Simulation summary

Calculations on Nb3CrC2N2 in P3m1, trigonal with r²SCAN+rVV10 yield a formation energy of -0.66 eV/atom.
With MACE-MPA-0 (machine-learned potential), we obtain for ZrTaSn2O6 in R3m, rhombohedral a formation energy of -2.38 eV/atom.
With r2SCAN meta-GGA, we obtain for Zr2CN in C2/m, monoclinic a formation energy of -1.59 eV/atom.
With HSE06 hybrid DFT, we obtain for Al4Ga3LiCa2 in P-4m2, tetragonal (remark: doubtful: it includes the strain energy of another functional's geometry) a formation energy of -0.33 eV/atom.
Calculations on Fe4CoAl2 in R-3m with DFT-LDA yield a formation energy of -0.29 eV/atom.
With r2SCAN meta-GGA, we obtain for ordered ScSe0.2Te0.8 in R-3m, rhombohedral a formation energy of -1.39 eV/atom.
With DFT (PBEsol), we obtain for ordered Sr0.5Ca0.5S2 in P4/nbm, tetragonal a formation energy of -1.45 eV/atom.
Calculations on CrTiZr2S8 in P-3m1, trigonal with DFT-LDA (remark: doubtful: it includes the strain energy of another functional's geometry) yield a formation energy of -1.51 eV/atom.
Calculations on AgSi2Sb2As in Cc with r²SCAN+rVV10 (remark: doubtful: it includes the strain energy of another functional's geometry) yield a formation energy of 0.17 eV/atom.
Calculations on NbBaS3 in Pm-3m, cubic with r²SCAN+SOC yield a formation energy of -1.73 eV/atom.
Calculations on La4GeP2Se in P-1 with DFT (PBEsol) yield a formation energy of -1.50 eV/atom.
Calculations on In2MgSe4 in P-42m, tetragonal with r2SCAN meta-GGA yield a formation energy of -0.93 eV/atom.